In2Ga3As2Sb3 (R3m), -1% biaxial strain in the (10-10) plane by DFT-r2SCAN => lowest q = 0 optical phonon frequency ν$_{opt}$ (minus sign if imaginary) 30.17 1/cm
AlCa$_{3}$O (Pm$\bar{3}$m), uniaxial strain ∥ [110]: -1% by HSE03 => lowest q = 0 optical phonon frequency ν$_{opt}$ (minus sign if imaginary) 151.4 1/cm
C40 tantalum disilicide, under an applied pressure of 10 GPa by DFT-r2SCAN => lowest q = 0 optical phonon frequency ν$_{opt}$ (minus sign if imaginary) 114.4 1/cm
TmBi2Se4Br (P4/mmm) by MACE-MPA-0 (machine-learned potential) => lowest q = 0 optical phonon frequency ν$_{opt}$ (minus sign if imaginary) -50.78 1/cm
Rb2AcBiS4 (P2/m), at 4 GPa by PET-OMat-S (machine-learned potential) => lowest q = 0 optical phonon frequency ν$_{opt}$ (minus sign if imaginary) 42.03 1/cm
WHfSe$_{2}$Te$_{2}$ (P3m1), lattice parameters set to VWSe$_{2}$Te$_{2}$ values by rVV10 => lowest q = 0 optical phonon frequency ν$_{opt}$ (minus sign if imaginary) 23.08 1/cm
InSbS$_{3}$ (C2/m) by DFT (LDA) => lowest q = 0 optical phonon frequency ν$_{opt}$ (minus sign if imaginary) 23.10 1/cm
SnHg$_{4}$S$_{4}$Te (R3m) by DFT-PBEsol => lowest q = 0 optical phonon frequency ν$_{opt}$ (minus sign if imaginary) 22.03 1/cm
ZrSbSe (Immm) by DFT-PBEsol => lowest q = 0 optical phonon frequency ν$_{opt}$ (minus sign if imaginary) 81.64 1/cm
Ba4CaTe5 (R-3m) by DFT-PBEsol => lowest q = 0 optical phonon frequency ν$_{opt}$ (minus sign if imaginary) 35.97 1/cm, ⟨ε$_{∞}$⟩ 6.451, average lattice thermal conductivity at 300 K 3.406 W/(m·K), lattice thermal conductivity perpendicular to the c axis at 300 K 3.365 W/(m·K), lattice contribution to the c-axis thermal conductivity at 300 K 3.486 W/(m·K), average κ$_{L}$ at 300 K (isotopically pure) 3.461 W/(m·K)
AlFe$_{2}$ (I4/mcm) by SevenNet-l3i5 (machine-learned potential) => lowest q = 0 optical phonon frequency ν$_{opt}$ (minus sign if imaginary) -129.1 1/cm
BaNi2Si2O7 (I4/mmm) by DFT-HSE06 (remark: not the ground state) => lowest q = 0 optical phonon frequency ν$_{opt}$ (minus sign if imaginary) -320.7 1/cm
ZrNiAgAl (P-6m2) by EAM (force field) => lowest q = 0 optical phonon frequency ν$_{opt}$ (minus sign if imaginary) 75.71 1/cm
PdV (P4/mmm) by HISS+SOC => lowest q = 0 optical phonon frequency ν$_{opt}$ (minus sign if imaginary) 171.0 1/cm
SnTiZrS$_{6}$ (P3m1), lattice parameters set to ZrTiSnSe$_{6}$ values by rVV10 => lowest q = 0 optical phonon frequency ν$_{opt}$ (minus sign if imaginary) -132.5 1/cm
RuTiHf$_{2}$N$_{4}$ (P2/m) by DFT-PBEsol => lowest q = 0 optical phonon frequency ν$_{opt}$ (minus sign if imaginary) -56.02 1/cm
Zr2MoAu (Fm-3m), +1% biaxial strain in the (001) plane by DFT-PBEsol => lowest q = 0 optical phonon frequency ν$_{opt}$ (minus sign if imaginary) 122.0 1/cm
NiRh$_{3}$La$_{2}$ (R$\bar{3}$m) by DFT-PBEsol => lowest q = 0 optical phonon frequency ν$_{opt}$ (minus sign if imaginary) 74.90 1/cm, phonon-limited in-plane resistivity ρ$_{ab}$ at 300 K 28.83 μΩ·cm, c-axis resistivity due to electron-phonon scattering at 300 K 33.56 μΩ·cm, λ$_{e}$-ph 0.260, 300 K electron mean free path 6.063 nm
Ti3Ta3C2N4 (P3m1) by MACE-MPA-0 (machine-learned potential) => lowest q = 0 optical phonon frequency ν$_{opt}$ (minus sign if imaginary) 31.32 1/cm
3C-carborundum (F$\bar{4}$3m), -0.5% isotropic strain within the (111) plane by MACE-MPA-0 (machine-learned potential) => lowest q = 0 optical phonon frequency ν$_{opt}$ (minus sign if imaginary) 748.8 1/cm
InPd (Pm$\bar{3}$m), -2% isotropic strain within the (111) plane by DFT-PBEsol => lowest q = 0 optical phonon frequency ν$_{opt}$ (minus sign if imaginary) 130.4 1/cm
TaCo2Al (Fm-3m), -2.25% biaxial strain in the (001) plane, other dimensions held by EAM (force field) => lowest q = 0 optical phonon frequency ν$_{opt}$ (minus sign if imaginary) 201.1 1/cm
NbTiCN (P2$_{1}$/m) by DFT-PBEsol => lowest q = 0 optical phonon frequency ν$_{opt}$ (minus sign if imaginary) 166.8 1/cm, λ$_{e}$-ph 0.559, 300 K electron mean free path 5.346 nm
AlB2-type NbB2 (P6/mmm) by PET-OMAD-S (machine-learned potential) => lowest q = 0 optical phonon frequency ν$_{opt}$ (minus sign if imaginary) 402.1 1/cm